{"formula": "LiTaO3", "sg": "R3c", "case": "cleavage on the (11-20) plane, LiNbO3-type structure, a corrugated cut whose sides interlock by 0.72 Å, with O outermost on both sides", "xc": "DFT-r2SCAN", "tensile stress across the cleavage plane when rigidly opened by 1.4 Å [GPa]": 19.4, "tensile stress across the cleavage plane when rigidly opened by 1.9 Å [GPa]": 10.2, "tensile stress across the cleavage plane when rigidly opened by 2.6 Å [GPa]": 3.55, "tensile stress across the cleavage plane when rigidly opened by 3.6 Å [GPa]": 0.87}
{"formula": "bare Al(111)", "case": "ordered monolayer of the thiol C6H5F9S (R-SH → RS* + ½ H2, R = 1H,1H,2H,2H-perfluorohexyl), 3.63 molecules per nm², 1 per cell", "xc": "r2SCAN+rVV10 on rev-vdW-DF2 geometries", "remark": "this kind of calculation missed its lab check; such changes were mostly too negative; a thicker slab binds a little more weakly", "ΔWF upon coating [eV]": 0.76}